First-principles data

Q: What does r2SCAN+rVV10 give for the reaction Si-O + H2 → Si-H + H-O of one molecule with one Si-O bond in amorphous SiO2 (at one 1.64 Å bond picked for a low product, with the attacked Si bonded to 4 O, and the leaving O to 2 Si at an angle of 157° to the bond) (remark: barely checked against measurements; a learned potential made the glass; probably about 0.2 eV too low, to judge by coupled cluster on molecules)?
A: The energy of the transition state with respect to the separated reactants (free molecule and glass) is 2.32 eV and the energy barrier relative to the most stable pre-reaction complex at the bond is 2.22 eV.

Q: What does r2SCAN+rVV10 give for the reaction MoCl5 → MoCl4* + Cl* at a full inhibitor layer of benzaldehyde (bound by benzaldehyde → C7H5O* + ½ H2; 2.0 per nm²), less one molecule per cell, on bare tungsten(110) (1.48 nm² cell) (remark: not checked against measurements)?
A: The transition-state level, with the zero of energy at the separated reactants is -6.40 eV, the transition-state energy relative to the adsorbed state is 0.35 eV, the change in transition-state energy on inhibition, inhibited minus uninhibited, most favourable site on each surface is 0.36 eV and the reaction energy from the separated reactants to the adsorbed products is -6.71 eV.

Q: What does r2SCAN+rVV10 give for the reaction Hf(NMe2)4 → Hf(NMe2)3* + NMe2* (Hf(NMe2)4 = tetrakis(dimethylamido)hafnium) at a full inhibitor layer of butanoic acid (bound by nPrCOOH → C4H7O2* + ½ H2; 6.3 per nm²) on bare ruthenium(0001) (1.57 nm² cell) (remark: not checked against measurements; a structure isn't fully relaxed; a surface atom is drawn up, over an unknown barrier; from a constrained structure, not a true saddle; the inhibitors move aside, over an unknown barrier)?
A: The transition-state level, with the zero of energy at the separated reactants is 6.93 eV, the transition-state energy relative to the adsorbed state is 7.50 eV and the change in transition-state energy on inhibition, inhibited minus uninhibited, most favourable site on each surface is 10.12 eV.

Q: What does r2SCAN+rVV10 give for the reaction N-H* + Ru(tmm)(CO)3 → N-Ru(CO)3(tmm·H)* (Ru(tmm)(CO)3 = tricarbonyl(trimethylenemethane)ruthenium) at a full inhibitor layer of methanesulfonic acid (bound by MeSO3H + NH2* → CH3SO3* + NH3; 3.4 per nm²) on a-Si3N4 with 4.3 NH2/nm² and 4.3 NH/nm² (1.16 nm² cell) (remark: not checked against measurements; a higher saddle may lie on the way; from a constrained structure, not a true saddle; its edge-sharing tetrahedra may be unusually reactive; one patch of a glass that a learned potential made; the slab has a lower form; the true top may be higher)?
A: The transition-state level, with the zero of energy at the separated reactants is 2.15 eV, the transition-state energy relative to the adsorbed state is 2.83 eV and the change in transition-state energy on inhibition, inhibited minus uninhibited, most favourable site on each surface is 1.78 eV.